Computed values

We ran DFT (r2SCAN) on substitutional Cl on the Al site at the Σ3 (112)[1-10] symmetric tilt grain boundary of CsCl-type NiAl (Al-site substitution, d = 1.3 Å from the GB plane, GB area per solute 0.80 nm²) (remark: not checked against measurements) and found that its solute binding energy relative to a substitutional site in bulk NiAl, negative if bound is -0.75 eV.